Calculated properties

crystal, space group, case, measured, method, remark, result
tetragonal KIn2Sn2, "I4/mmm, #139", -, -, r²SCAN, -, volume 31.8 Å³/atom
ZnCN2, R-3m, -, -, r²SCAN, -, energy of formation -0.10 eV/atom
cubic K6AsOBr, "F-43m, #216", -, -, HSE, -, calculated least direct gap 0.42 eV
cubic BaTlH3, "Pm-3m, #221", -, -, r2SCAN+rVV10, -, volume 17.2 Å³/atom
hexagonal KNbS2, "P6_3/mmc, #194", -, -, r²SCAN, -, density 4.04 g/cm³; energy above competing phases -5 meV/atom; cohesive energy 4.69 eV/atom
ilmenite-type CuVO3, R-3, -, -, r²SCAN, -, static permittivity 36.5
cubic K4TiO4, "P-43m, #215", -, -, HSE, -, energy of formation -1.91 eV/atom
Y2Mg4Cd2Te, I4/mmm, -, -, r²SCAN, -, width of the hyperbolic range of photon energy 0.00 eV; chroma C* 3; lightness L* 87; redness a* -2; yellowness b* -3; least plasma energy over polarisations 3.83 eV
anti-PbO-type CoSe, -, -, CoSe (P63/mmc): formation enthalpy = -14.6 kcal/mol (298 K), GGA-PBE, -, energy of formation -0.26 eV/atom
marcasite FeTe2, "Pnnm, #58", "temperature: 300, grain: 50", -, "Boltzmann equation in PET-MAD, on a structure that the potential relaxed and DFT didn't", -, share of the lattice thermal conductivity that is tunnelling between modes at 300 K by the Boltzmann equation in a learned potential 0.0 %; share of the heat-carrying phonons' scattering that is by four-phonon collisions at 300 K by the Boltzmann equation in a learned potential 3 %; free path beyond which half of the heat is carried at 300 K by the Boltzmann equation in a learned potential 77.9 nm; mean lattice thermal conductivity in grains of 50 nm at 300 K by the Boltzmann equation in a learned potential 7.2 W/(m K)
cubic Na16PdO7, "Fm-3m, #225", "gap: G0W0, wavelength: 589, thickness: 500", -, G₀W₀@r2SCAN, -, calculated band gap by G0W0 to which the spectrum is moved 2.85 eV
tetragonal Hf2Pb, "I4/mmm, #139", -, -, GGA-PBEsol, -, energy of formation -0.05 eV/atom
CaZn2P2, P-3m1, -, -, r2SCAN+rVV10, -, energy of formation -0.84 eV/atom
tetragonal Zr3Sb, "I-42m, #121", -, -, r2SCAN+rVV10, -, highest plasma frequency 1.96 eV; ratio of the highest to the middle plasma frequency 1.5
rhombohedral Ge3(BO3)2, "R-3c, #167", -, -, r2SCAN+rVV10, -, mean electron mass 2.84 m_e
trigonal SnNb2CCl2, "P-3m1, #164", -, -, GGA-PBEsol, -, density 5.59 g/cm³; states at Fermi level 0.35 per eV per atom
hexagonal Hf3Zr3TcSb2, "P-62m, #189", -, -, GGA-PBEsol, -, energy of formation -0.54 eV/atom
trigonal SnTa2O6, "P-31m, #162", -, -, r2SCAN+rVV10, -, energy of formation -2.68 eV/atom
orthorhombic SrMgAu, "Pnma, #62", -, -, r²SCAN, -, density 6.51 g/cm³; energy above competing phases -23 meV/atom; cohesive energy 2.94 eV/atom; states at Fermi level 0.57 per eV per atom
HoOCl, P4/nmm, -, -, r2SCAN+D4, 4f moments left out, net moment 0.00 μB/atom
trigonal CoNiSnSb, "P3m1, #156", -, -, r²SCAN, -, density 8.86 g/cm³; energy above competing phases 53 meV/atom; cohesive energy 3.90 eV/atom; states at Fermi level 0.54 per eV per atom
AlVO4, Cmcm, -, -, r²SCAN, -, net moment 0.00 μB/atom
hexagonal GaTeCl, "P6_3mc, #186", -, -, HSE, -, calculated band gap 2.46 eV
monoclinic NiGeS, "Cc, #9", -, -, r²SCAN, -, static permittivity 24.1